compound & space group & theory & mean net atomic charge of Y from Bader analysis [e] & mean net atomic charge of Mg from Bader analysis [e] & mean net atomic charge of Pd from Bader analysis [e] & mean net atomic charge of Cu from Bader analysis [e] \\
\hline
Y3Mg3PdCu2 & P-62m & DFT-r2SCAN & 1.51 & 1.28 & -3.40 & -2.49 \\